DFT results

## bare Ru(0001), reaction [C2H2N3]H* + HfCp(NMe2)3 → [C2H2N3]Hf(C5H5)(NMe2)2* + HNMe2 (HfCp(NMe2)3 = (cyclopentadienyl)tris(dimethylamido)hafnium) at a full inhibitor layer of 1,2,4-triazole (bound by triazole → C2H3N3*; 3.8 per nm²), less one molecule per cell,, 1.57 nm² cell
optB88-vdW//r²SCAN+rVV10 results
remark: not checked against measurements
final-state energy with products adsorbed, relative to reactants at infinite separation: -1.24 eV

## cleavage of the W(CF3)F4–F bond in gas-phase W(CF3)F5
r²SCAN-D4//ωB97X-D3(BJ) results
remark: not checked against measurements
BDE(0 K): 4.75 eV

## cleavage of the WHCl3–H bond in gas-phase WH2Cl3
B2GP-PLYP-D3(BJ)//ωB97X-D3(BJ) results
remark: not checked against measurements; a structure keeps a stray imaginary mode
BDE(0 K): 2.16 eV

## uncovered Mo(110) compared with a SiOCH surrogate, methylated amorphous SiO2 carrying 2.8 Si-bound CH3 and 1.4 OH per nm², initial uptake of MoCl5 after the inhibitor aniline (100 Pa; a layer with a one-molecule gap in each cell wherever it stays), partial pressure of the precursor: 10 Pa
transition-state theory on rev-vdW-DF2//r²SCAN+rVV10 (no better than guessing on published processes) results
remark: this method missed its lab check on sticking probabilities; first steps on ideal surfaces, not a film's selectivity; one patch of a glass that a learned potential made; the slab may have a lower form; this approach missed its lab check on selectivity; uptake on Mo(110) may be too high; uptake on SiOCH is rough
log10 of the Mo(110)/SiOCH uptake rate ratio at 250 °C: 4.2
log10 of the Mo(110)/SiOCH uptake rate ratio at 400 °C: 4.3
log10 of the Mo(110)/SiOCH uptake rate ratio at 550 °C: 4.4

## V_O with added S near the a-HfO2/a-InGa3Zn2O8 interface, 0.2 Å into the a-HfO2 from interface 1
TASK results
remark: one site in one model; shallow levels aren't counted; includes a wider rearrangement of the stack
most stable defect charge state with the Fermi energy at the amorphous InGa3Zn2O8 valence-band edge: 4 e
stable charge state with the Fermi level at the conduction band minimum of a-InGa3Zn2O8: 0.00 e

## gallium nitride (GaN), substitutional Ag impurity at the Ga site (Ag_Ga), spin magnetic moments of 1 and 0 μB in charge states -1 and -2, respectively, metastable in charge state -1
r2SCAN results
remark: such values missed their lab check
energy released on relaxing charge state -1 from the equilibrium geometry of charge state -2 to its own: 0.39 eV
S_HR in charge state -1, from the geometry of charge state -2: 8.9
effective harmonic phonon energy of the q = -1 potential energy curve in the -1/-2 configuration coordinate diagram: 34 meV
energy released on relaxing charge state -2 from the equilibrium geometry of charge state -1 to its own: 0.43 eV
S_HR in charge state -2, from the geometry of charge state -1: 10
effective harmonic phonon energy of the q = -2 potential energy curve in the -1/-2 configuration coordinate diagram: 34 meV

## amorphous In-Ga-Zn oxide (In:Ga:Zn = 1:4:1), Ga atom (bonded to 4 O; 2.58 Å from the defect) at interstitial H (charge +1; as a hydroxyl; nearest metals Ga at 2.4 Å, Ga at 2.6 Å, In at 2.6 Å, Ga at 2.8 Å and Ga at 2.9 Å)
LAK on r²SCAN geometries results
remark: such values missed their lab check; a learned potential made the glass; includes a lasting rearrangement of the glass
⁷¹Ga quadrupolar coupling constant C_Q: 15.3 MHz

## Cu adatom at a close-packed step on Cu(100) with Zn at alternate step-edge sites
transition-state theory on RPBE with r²SCAN+rVV10's prefactor results
remark: the same calculation in r2SCAN+rVV10 missed its lab check on barriers; the added element's arrangement is assumed
per-path rate constant for adatom hopping on the terrace at 25 °C: 8900 s⁻¹
per-path rate constant for adatom hopping on the terrace at 100 °C: 480000 s⁻¹
per-path rate constant for adatom hopping on the terrace at 250 °C: 4.5e+07 s⁻¹
per-path rate constant for adatom hopping on the terrace at 400 °C: 5.6e+08 s⁻¹

## Ta2O5 in non-crystalline form, reaction Ta-O + H2O → Ta-OH + H-O of one molecule with one Ta-O bond, mean of representative bonds, n = 3
r²SCAN+rVV10 results
remark: barely checked against measurements; a learned potential made the glass; probably about 0.2 eV too low, to judge by coupled cluster on molecules; the search is unsure in glasses with a metal; at some sites the attacked bond doesn't fully break; at some sites a higher saddle may lie on the way
E(TS) − E(free molecule) − E(empty glass): 0.99 eV

## magnesium oxide (MgO), interstitial Pd (Pd_i)
DD-RSH-CAM results
remark: a lower state may be missing; a charge may not be stable; this method missed its lab check
lowest stable charge state: -1 e

## Si(111) with a monolayer of H (one on each outermost Si atom), etch step (*Si)Si(OH)3 + H2O2(g) → *Si(OH) + Si(OH)4(g) (H2O2 breaking the last Si-Si back bond; once the site has reacted with 2 H2O), 1.15 nm² supercell
RPBE//r²SCAN+rVV10 results
remark: not checked against measurements; may include the relief of strain in an etched pit
E_rxn (non-interacting products minus non-interacting reactants): -5.26 eV

## the gas-phase dissociation GeH(OH)⁻ → Ge(OH) + H⁻
ωB97M-V//ωB97X-D3(BJ) results
remark: not checked against measurements
dissociation energy D_0: 2.60 eV